Calculated properties

Calculations on C7H9NO2S (P1) (at 2 GPa) with HSE06+D3 yield a distance from nitrogen to the furthest atom in its first coordination sphere of 1.019 Å and a volume change of -10.68 %. With PBEsol, we obtain for Sn$_3$Ge$_3$Se$_5$Te (P3m1) a formation enthalpy of -0.3 eV/atom. Calculations on TiTa$_2$W$_8$ (C2/m) with PET-MAD-S 1.6 (machine-learned potential) (remark: without LO-TO splitting) yield an ω$_{max}$(Γ) of 265 1/cm. With PBEsol, we obtain for RbAuC2 (P4/mmm) a formation enthalpy of 0.3 eV/atom.